Calculated properties

When rhombohedral BaLa₂Fe (#160) is calculated with HISS, the calculated band gap is 0.00 eV.

We ran PET-OMat-S (machine-learned potential) on tetragonal ordered BaZr₀.₅Ti₀.₅O₃ (#99) (2/2 superlattice) and found that its mean atomic volume is 14.2 A^3/atom.

When Ag2ZnCdInGa (Pm) (1 + 1 superlattice) is calculated with r2SCAN+SOC (remark: doubtful: it includes the strain energy of another functional's geometry), the enthalpy of formation is 0.05 eV/atom.

When BaSrSe4Te2 (P-4) (1 + 1 superlattice) is calculated with r2SCAN, the mean atomic volume is 29.1 A^3/atom.